DFT results

| Compound | Symmetry | Case | Theory | Remark | Result |
|---|---|---|---|---|---|
| VCuMgO₄ | No. 63 | Hf_V center, 1 out of 4 | N12 | - | M_tot per cell 1 Bohr magnetons; maximum site-projected spin moment 0.226 Bohr magnetons |
| Ga₆NP₅ | No. 21 | Pᵢ⁰ center, calculated in a cell of 24 atoms | DFT (LDA) | - | M_tot per cell 0.969 Bohr magnetons; maximum site-projected spin moment 0.407 Bohr magnetons |
| Tl₂SrBaI₆ | No. 146 | Te_I center (site 1 of 2), with 8.33% tellurium | DFT-r2SCAN | - | M_tot per cell 1 Bohr magnetons; maximum site-projected spin moment 0.464 Bohr magnetons |
| MnFrCl₃ | No. 194 | Al_Mn center, 1 out of 6 | DFT-PBEsol | - | M_tot per cell 24 Bohr magnetons; maximum site-projected spin moment 4.273 Bohr magnetons |
| Zr₂Hf₂S₅Se₃ | No. 156 | v_S⁰ center (site 2 of 5), calculated in a cell of 36 atoms | r²SCAN+D3(BJ) | doubtful: the moment doesn't fit the electron count, so bands are partly filled on this k-mesh | M_tot per cell 1.754 Bohr magnetons; maximum site-projected spin moment 0.254 Bohr magnetons |
| CsSrN9 | C2/c | neutral N vacancy (site 3 of 5), 44-atom cell | DFT-PBEsol | - | M_tot per cell 1 Bohr magnetons; maximum site-projected spin moment 0.150 Bohr magnetons |
| ZnFr₂Te₂ | No. 15 | Hᵢ⁰ center, calculated in a cell of 30 atoms | DFT (LDA) | - | M_tot per cell 1 Bohr magnetons |
| H₂Cu₃O₂F₄ | No. 14 | N_O center, 1 out of 8 | DFT-r2SCAN | not the ground state | M_tot per cell 11 Bohr magnetons; maximum site-projected spin moment 0.762 Bohr magnetons |
| InOsBa₂O₆ | No. 225 | v_O⁰ center, calculated in a cell of 40 atoms | GAM | not the ground state | M_tot per cell 12 Bohr magnetons; maximum site-projected spin moment 2.023 Bohr magnetons |
| moganite (SiO₂) | No. 15 | Yb_Si center (site 2 of 2), 1 out of 12 | DFT-PBEsol | - | M_tot per cell 2 Bohr magnetons; maximum site-projected spin moment 0.976 Bohr magnetons |
| Cs3TeO4F | P-43m | Cl substituting for O, 1 in 16 | DFT-PBEsol | - | M_tot per cell 1 Bohr magnetons; maximum site-projected spin moment 0.224 Bohr magnetons |
| double perovskite Sr2AlTaO6 | Fm-3m | Te substituting for Ta, 1 in 4 | DFT-r2SCAN | - | M_tot per cell 0.999 Bohr magnetons; maximum site-projected spin moment 0.245 Bohr magnetons |
| CuLi₆B₄O₁₀ | No. 1 | v_O⁰ center (site 8 of 10), calculated in a cell of 42 atoms | AM05 | - | M_tot per cell 2 Bohr magnetons; maximum site-projected spin moment 0.575 Bohr magnetons |
| AlGa₇N₅P₃ | No. 6 | Nᵢ⁰ center, calculated in a cell of 32 atoms | BEEF-vdW | - | M_tot per cell 0.991 Bohr magnetons; maximum site-projected spin moment 0.373 Bohr magnetons |
| Cd6S5Se | C222 | P substituting for S (site 2 of 3), 1 in 10 | DFT-HSE06 | doubtful | M_tot per cell 0.999 Bohr magnetons; maximum site-projected spin moment 0.265 Bohr magnetons |
| LuFr₃F₆ | No. 87 | v_F⁰ center (6-fold site), calculated in a cell of 30 atoms | DFT-PBEsol | doubtful | M_tot per cell 0.111 Bohr magnetons; maximum site-projected spin moment 0.003 Bohr magnetons |
| Rb2NaRhBr6 | P-3m1 | neutral F interstitial, 30-atom cell | AM05 | doubtful: a missing or small moment may come from starting with too little spin, or none | M_tot per cell 0.001 Bohr magnetons; maximum site-projected spin moment 0.001 Bohr magnetons |
| Co₂Rb₅O₄ | No. 2 | Ir_Co center (3-fold site), 1 out of 8 | DFT-r2SCAN | - | M_tot per cell 18 Bohr magnetons; maximum site-projected spin moment 2.349 Bohr magnetons |
| hexagonal CrSi₂ | - | Pt_Si center, 1 out of 18 | DFT-r2SCAN | doubtful | M_tot per cell 2 Bohr magnetons; maximum site-projected spin moment 0.548 Bohr magnetons |
| SrBaO₂ | No. 187 | N_O center, 1 out of 18 | DFT-PBEsol | - | M_tot per cell 1 Bohr magnetons; maximum site-projected spin moment 0.702 Bohr magnetons |
| TiPtO4 | I41md | N substituting for O (next to 2 Pt and 1 Ti), 1 in 24 | DFT-r2SCAN | - | M_tot per cell 1 Bohr magnetons; maximum site-projected spin moment 0.632 Bohr magnetons |
| scheelite-type BaMoO4 | I41/a | Lu substituting for Mo, 1 in 4 | DFT-PBEsol | - | M_tot per cell 3 Bohr magnetons; maximum site-projected spin moment 0.527 Bohr magnetons |
| Al₂CdTe₄ | No. 111 | Ge_Al center, 1 out of 8 | rev-vdW-DF2 | doubtful | M_tot per cell 0.192 Bohr magnetons; maximum site-projected spin moment 0.023 Bohr magnetons |
| Ag₆SiSO₈ | No. 141 | Hf_Ag center (4-fold site), 1 out of 12 | DFT-HSE06 | doubtful | M_tot per cell 0.000 Bohr magnetons; maximum site-projected spin moment 0.000 Bohr magnetons |